silicon, Te-vacancy complex, spin state with total moment 2 μB for defect charge 0 and 1 μB for defect charge -1
functional: r²SCAN
remark: the spin is unsure; such values missed their lab check
emission width at 0 K (hole capture at charge -1): 0.11 eV

m-hafnia, pair made of F at the O position and a missing O atom, on O bonded to 4 Hf at 2.20 Å on average and O bonded to 3 Hf at 2.08 Å on average, magnetization 0 μB per cell at charge -1 and 1 μB per cell at charge -2
functional: HSE06
remark: a lower electronic state was found; the host also self-traps holes; such values missed their lab check
emission width at 0 K (hole capture at charge -2): 0.45 eV

zincblende Si0.5Ge0.5, Pt at the Si position, ordered alloy, total magnetic moment 1 μB for q = +1 and 2 μB for q = 0
functional: r²SCAN
remark: the same atoms are lower as another defect; the spin is unsure; such values missed their lab check
emission width at 0 K (hole capture at charge 0): 0.04 eV

gallium(III) nitride, N-on-Ga antisite defect, spin state with total moment 1 μB for defect charge +1 and 0 μB for defect charge 0
functional: HISS
remark: such values missed their lab check
emission width at 0 K (electron capture at charge +1): 0.40 eV
emission width at 0 K (hole capture at charge 0): 0.35 eV